tetragonal CrIr [#123]
functional: MACE-MPA-0 (machine-learned potential)
bulk modulus: 245 GPa

Ga2Al4AsBi5 [P3m1], on the lattice of Ga2Al4AsSb5
functional: DFT-PBEsol
bulk modulus: 64 GPa

Ca2LaPO6 [P21/c]
functional: MACE-MPA-0 (machine-learned potential)
bulk modulus: 131 GPa

CdClI [P21/m]
functional: rev-vdW-DF2
bulk modulus: 16 GPa

tetragonal Pt4CoNi5 [#123]
functional: DFT-PBEsol
bulk modulus: 249 GPa

Zn6SSe2Te3 [Pmm2]
functional: DFT-PBEsol
bulk modulus: 58 GPa

orthorhombic ScTi2As [#63]
functional: DFT-PBEsol
bulk modulus: 114 GPa

trigonal Ca2ZnO3 [#164]
functional: SevenNet-l3i5 (machine-learned potential)
bulk modulus: 117 GPa

orthorhombic Sc4SiSe3 [#65]
functional: DFT-HSE06
bulk modulus: 85 GPa

hexagonal Zr6CrSb2 [#189]
functional: DFT-PBEsol
bulk modulus: 120 GPa

Cs2H2SSe [P-1], P-1 order with 100% unlike pairs
functional: PET-OMAD-S (machine-learned potential)
bulk modulus: 11 GPa

trigonal BaRuCoO6 [#162]
functional: PET-OMat-S (machine-learned potential)
bulk modulus: 77 GPa

orthorhombic AuAg4In [#65]
functional: DFT-PBEsol
bulk modulus: 117 GPa

tetragonal WRh3 [#139]
functional: DFT-r2SCAN
bulk modulus: 309 GPa

Pb4GeS2Se3 [R-3m]
functional: DFT-r2SCAN
bulk modulus: 56 GPa

orthorhombic Sc3CP [#63]
functional: DFT-HSE06
bulk modulus: 115 GPa

Pd7Hg [Fm-3m]
functional: GFN1-xTB (tight binding)
bulk modulus: 124 GPa

tetragonal TaMnPd6 [#123]
functional: DFT-PBEsol
bulk modulus: 207 GPa

SrS3 [P-421m]
functional: DFT-HSE06
bulk modulus: 40 GPa

CdHgZn2S4 [Pm]
functional: Stillinger-Weber (force field)
bulk modulus: 72 GPa

tetragonal Cs2AgGeBr5Cl [#107]
functional: PET-OMAD-S (machine-learned potential)
bulk modulus: 29 GPa

CsAgGeF6 [P312]
functional: PET-MAD-S 1.6 (machine-learned potential)
bulk modulus: 27 GPa

hexagonal LiBeP [#194]
functional: MACE-MPA-0 (machine-learned potential)
bulk modulus: 65 GPa

PbZnTe2 [P4/mmm]
functional: MACE-MPA-0 (machine-learned potential)
bulk modulus: 40 GPa